compound, case, method, remark, result
amorphous SiO2 with 4.1×10¹⁴ OH/cm², "reaction O-H* + O-GaEt2* → (O)2GaEt* + C2H6 (later ligand exchange; following O-H* + GaEt3 → O-GaEt2* + C2H6; the grafted Ga is bonded to one O and one OH of the surface), 1.45 nm² supercell", HSE06-D3(BJ)//r2SCAN+rVV10, r2SCAN+rVV10 missed its lab check on barriers; one patch of a glass that a learned potential made, activation barrier 1.09 eV; reverse barrier (from the adsorbed products) 1.61 eV
"H-terminated Si(100)-(2×1), one H per dimer atom", "etch step H2O2(g) → H2O (near the surface, with no covalent bond to it) + O (on the site's own Ge and its neighbour Si), with the surface's Ge-Si (the named bond) parted (the first reaction of H2O2 near the Ge-Si dimer bond of (*Si)2(*SiH)GeH; Ge in place of the reacting Si atom), 1.18 nm² supercell", RPBE//r2SCAN+rVV10, r2SCAN+rVV10 missed its lab check on barriers; another bond may react more easily, activation barrier (from the adsorbed state) 0.72 eV; transition-state energy (relative to the separated reactants) 0.81 eV; reverse barrier 4.70 eV; overall barrier (largest rise from any state to a later one) 0.81 eV